First-principles data

According to HSE06, tungsten incorporated on the hafnium sublattice in ferroelectric orthorhombic HfO2 (charge -3, spin 1/2, about C1 symmetry) (remark: the electron may be partly the host's own) has a sum of Hf atomic spin populations of -0.02 electrons, a sum of O atomic spin populations of 0.18 electrons and a sum of W atomic spin populations of 0.85 electrons.